Task: estimate the LAK result for tetragonal Sn2PbBaO6 in P4/mmm (shear strain of +3.6% between the [100] and [001] directions).
Answer: calculated smallest direct gap 2.966 eV

Q: What does DFT (PBE) give for orthorhombic Ta2O5 in Cmmm (uniaxial [100] strain of -0.8%)?
A: The hole effective mass (harmonic mean over directions) is 2.123 m₀.

Task: estimate the PBE+U result for MnCr4O7 in Cc.
Answer: a-axis length 10.79 angstrom, b 8.582 angstrom, unit-cell edge length c 6.157 angstrom and β (conventional cell) 108.1 degrees

Q: What does WC give for cubic InLaLi2 in Fm-3m?
A: The calculated band gap is 0.00 eV.

Q: What does r2SCAN meta-GGA give for Na3LiO2 in Pn-3m (remark: doubtful)?
A: The hole effective mass (harmonic mean over directions) is 4.543 m₀.

Task: estimate the PBE+D3(BJ) result for NbWMo2S8 in Imm2 (-0.5% biaxial strain in the (010) plane).
Answer: D(E) averaged from about 0.4 eV below to about 0.4 eV above EF 0.231 states/eV per atom, strain-induced change in total energy 0.759 meV atom⁻¹ and average in-plane normal stress (+ tensile, − compressive) -1.402 GPa

Task: estimate the DFT (PBEsol) result for ScNbO4 in P21 (remark: doubtful).
Answer: hole effective mass (harmonic mean over directions) 2.887 m₀

Task: estimate the GFN1-xTB (tight binding) result for trigonal HfSi3C4 in P3m1.
Answer: calculated smallest direct gap 1.518 eV